Simulation summary

DFT (r2SCAN) run on S-for-Si substitution at the coincidence interface of O-terminated α-quartz SiO2(0001) on tetragonal MoSi2(110), one impurity atom per 1.59 nm², near-coincidence match of 9:7 surface cells, in-plane rotation 19°, misfit accommodated by straining SiO2 4.4% and 4% (remark: not checked against measurements; an idealized interface, with no sites tried inside the SiO2; the partner has distorted; the conductor would break within itself first; the fracture surfaces are metastable; the bare oxygen-rich face may have a lower form) finished: free-surface segregation energy from a substitutional site in bulk MoSi2 (negative if bound) (solute on the MoSi2 fracture surface) = -3.91 eV